C at the coincidence interface of Ir(111) with O-terminated α-quartz SiO2(0001), one solute atom per 0.83 nm², matched at 13:4 surface cells, rotated by 13.9°, SiO2 strained by -0.4% and -0.4% by GGA-PBEsol (remark: not checked against measurements; an idealized interface, with no sites tried inside the SiO2; the partner has distorted; may depend strongly on the coverage) => min E_seg vs. interstitial solute in bulk Ir (E_seg < 0: segregation favored) -2.46 eV